formula & system & theory & remark & result \\
\hline
bare copper(111) & RuO4 adsorbed on a full inhibitor layer of diethyl sulfide (bound by Et2S → C4H9S* + ½ H2; 2.7 per nm²), 1.48 nm² cell & r²SCAN+rVV10 & the inhibitors move aside, over an unknown barrier & shortest oxygen–copper distance, from the molecule to the surface 1.97 Å; vertical distance of the precursor's Ru above the undisturbed layer's highest heavy atom -1.3 Å; Bader net charge of the adsorbate -2.14 e \\
wet-etch step in which HF in water breaks the SiF$_{2}$-Si bond on a Si(100)-like edge of the H-capped Si10 cage & 3 further explicit waters, etchant at 1 mol/L, associative path & LC-ωPBE-D3(BJ)/SMD//B3LYP-D4 & this method missed its lab check & G$_{rel}$ of the reactant complex (RC) at 25 °C, with the infinitely separated reactants set to zero 34.2 kJ/mol; free energy of the adduct intermediate relative to the isolated reactants at 25 °C 20.9 kJ/mol; G(TS2) − G(separated reactants) for Si–Si breaking with 2 H transfers at 25 °C 85.6 kJ/mol; free energy of the product complex with respect to the isolated reactants at 25 °C -60.1 kJ/mol \\